Calculated properties

rhombohedral Ti2Co3Al3(11-20) surface (R3m), 6.9 Å film
functional: r2SCAN
remark: doubtful: it includes the strain energy of another functional's geometry
E_surf: 1.39 J m⁻²

cubic YSn3(111) surface (Pm-3m), 10.6 Å film
functional: CHGNet 0.3.0 (machine-learned potential)
E_surf: 0.33 J m⁻²

Si2CGe (P63mc), (11-20) surface, 5.1 Å film
functional: PBEsol
E_surf: 0.77 J m⁻²

bcc W(110) surface, 13.4 Å film
functional: RPBE
remark: doubtful: it includes the strain energy of another functional's geometry
E_surf: 3.04 J m⁻²
lab value: W (Im-3m): mean surface energy 2.9 J/m² (crystal-vapour)

pyrite-type OsS2 (Pa-3), (001) surface, 5.6 Å film
functional: MACE-MPA-0 (machine-learned potential)
E_surf: 1.34 J m⁻²

tetragonal SnSiO4(001) surface (P-421m), 11.9 Å film
functional: PET-MAD-S 1.6 (machine-learned potential)
E_surf: 2.66 J m⁻²

cubic Ni3Si(111) surface (Pm-3m), 8.0 Å film
functional: PET-OMat-S (machine-learned potential)
E_surf: 1.87 J m⁻²

hexagonal YSi2(11-20) surface (P6/mmm), 4.1 Å film
functional: PBE
remark: doubtful: it includes the strain energy of another functional's geometry
E_surf: 0.88 J m⁻²